Computed values

We ran r2SCAN on interstitial C at the metastable form of the coincidence interface of Si-terminated NiSi2(111) with N-terminated TiN(111) (one solute atom per 0.88 nm², matched at 7:12 surface cells, rotated by 10.9°, TiN strained by -2.8% and -2.8%) (remark: not checked against measurements; an idealized interface, with no sites tried inside the TiN; the clean interface may be only metastable; the conductor would break within itself first; the fracture surfaces are metastable) and found that its free-surface segregation energy from an interstitial site in bulk NiSi2 (negative if bound) (solute on the TiN fracture surface) is -3.34 eV.